First-principles data

crystal  space group  system  theory  surface energy [J/m2]
ZnMgLi2N2  R3m, rhombohedral  (11-20) surface plane, t_film = 3.5 Å  HSE06  1.1
ordered Mg0.4Cd0.6S  Imm2, orthorhombic  (1 0 0) surface plane, t_film = 8.1 Å  GGA-PBEsol  0.5
CaLaYAg  P4mm  (110) surface, 7.7 Å film  r²SCAN  0.7
Zn3Be2SSe4  Cm, monoclinic  (0 1 0) surface plane, t_film = 5.7 Å  r²SCAN  0.5